Simulation summary

## Li2CoO3 (C2/m)
r2SCAN results
average volume per atom: 8 A^3/atom

## RbDyO2 (R-3m)
HSE06 results
remark: 4f levels left out
computed band gap: 5.1 eV

## In2TeCl6 (Fm-3m)
a fit to the RPA's screening (on r2SCAN's bands) results
screening parameter μ: 1.21 Å⁻¹

## HfVO3(AsO4) (R3)
r2SCAN results
enthalpy of formation: -2.5 eV per atom

## Na2Nb3B12 (R-3m)
PBE results
shear elastic modulus: 89 GPa
tensile modulus: 224 GPa

## LiAgF3 (Pca2_1)
r2SCAN results
enthalpy of formation: -2.0 eV per atom

## RhSbTe (Pca2_1)
HSE06 results
computed smallest direct gap: 0.90 eV

## tetragonal CsAuCl3
PBE results
ρ_calc: 4.40 g/cm^3
energy relative to the most stable decomposition products: -8 meV/atom
crystal binding energy relative to isolated atoms: 2.71 eV per atom